Calculated properties

- step in which adsorbed RuF<sub>2</sub> and adsorbed H react to give adsorbed RuF and adsorbed HF on Ru(0001): RPBE//rev-vdW-DF2 (remark: this method puts whole depositions too far uphill) reaction energy relative to isolated adsorbed species, without coadsorbate interactions 0.19 eV
- the reaction CCO* → C2* + O* on Mo(110): rev-vdW-DF2 (remark: not checked against measurements) reaction energy relative to isolated adsorbed species, without coadsorbate interactions -2.17 eV
- a-SiO<sub>2</sub> with an OH site density of 4.1 sites/nm², reaction O-H* + SiH3(NSi2H6) → O-SiH3* + disilazane, 1.45 nm² of surface per supercell: optB88-vdW//r2SCAN+rVV10 (remark: not checked against measurements; one patch of a glass that a learned potential made; the slab has a lower form) reaction energy before product desorption, relative to the separated reactants -1.18 eV, net reaction energy with reactants and products at infinite separation -0.50 eV, desorption energy E<sub>des</sub> of the gas-phase product 0.68 eV